First-principles data

We ran r2SCAN+rVV10 on the Fm-3m CdF<sub>2</sub>(110)/Pnma Bi<sub>2</sub>S<sub>3</sub>(100) interface and found that its ideal work of separation (W<sub>sep</sub>) is 0.600 J/m^2, its minimum interfacial distance is 2.47 Å and its interfacial dipole is -0.571 eV.

We ran r2SCAN+rVV10 on the Fm-3m Ir<sub>2</sub>P(111)/Fm-3m ThO<sub>2</sub>(111) interface (remark: this method failed a lab check: work of separation) and found that its ideal work of separation (W<sub>sep</sub>) is 1.46 J/m^2.

When the P-3m1 SnS<sub>2</sub>(0001)/R-3 La<sub>4</sub>Ti<sub>3</sub>O<sub>12</sub>(0001) interface is calculated with r2SCAN+rVV10, the ideal work of separation (W<sub>sep</sub>) is 0.369 J/m^2, the minimum interfacial distance is 3.20 Å and the interfacial dipole is 0.118 eV.

When the Fm-3m BaF<sub>2</sub>(110)/R-3c NdAlO<sub>3</sub>(10-14) interface is calculated with r2SCAN+rVV10, the ideal work of separation (W<sub>sep</sub>) is 0.909 J/m^2, the minimum interfacial distance is 1.88 Å and the interfacial dipole is -2.81 eV.

We ran r2SCAN+rVV10 on the Fm-3m LiCl(100)/F-43m LiZnN(100) interface, fit 3 and found that its ideal work of separation (W<sub>sep</sub>) is 0.459 J/m^2, its minimum interfacial distance is 1.85 Å and its interfacial dipole is -0.672 eV.

When the P-3m1 PtS<sub>2</sub>(0001)/Fm-3m MgO(100) interface is calculated with r2SCAN+rVV10, the ideal work of separation (W<sub>sep</sub>) is 0.458 J/m^2, the minimum interfacial distance is 2.85 Å and the interfacial dipole is 0.220 eV.

We ran r2SCAN+rVV10 on a zinc telluride (111)A [F-43m]/Ag2BaSnSe4(010) [I222] stack, coincidence cell 2 and found that its ideal work of separation (W<sub>sep</sub>) is 0.751 J/m^2, its minimum interfacial distance is 2.43 Å and its interfacial dipole is 0.0107 eV.

We ran r2SCAN+rVV10 on the Fm-3m Cu(100)/P4/mmm TiAl(110) interface and found that its ideal work of separation (W<sub>sep</sub>) is 3.16 J/m^2, its minimum interfacial distance is 2.41 Å and its work function difference (film minus the substrate) is 0.396 eV.

We ran r2SCAN+rVV10 on the P-3m1 MgCl<sub>2</sub>(0001)/P-3m1 ZrS<sub>2</sub>(0001) interface and found that its ideal work of separation (W<sub>sep</sub>) is 0.235 J/m^2, its minimum interfacial distance is 3.67 Å and its interfacial dipole is -0.0588 eV.

When P63/mmc K3Sb(0001) on R-3m RbTmO2(0001) is calculated with r2SCAN+rVV10, the ideal work of separation (W<sub>sep</sub>) is 0.743 J/m^2, the minimum interfacial distance is 2.57 Å and the interfacial dipole is 3.00 eV.

We ran r2SCAN+rVV10 on Rh(111) on ZrO2(210) (polar orthorhombic hafnia structure) (remark: this method failed a lab check: a work of adhesion's change between two substrates) and found that its separation work is 1.38 J/m^2, its work of adhesion (lesser of the work of separation and twice the metal surface energy) is 1.38 J/m^2 and its contact angle is 119 deg.

When the Pnma Sr<sub>2</sub>Si(010)/R-3c Al<sub>2</sub>O<sub>3</sub>(0001) interface, fit 2 is calculated with r2SCAN+rVV10, the ideal work of separation (W<sub>sep</sub>) is 2.18 J/m^2, the minimum interfacial distance is 2.34 Å and the interfacial dipole is 1.53 eV.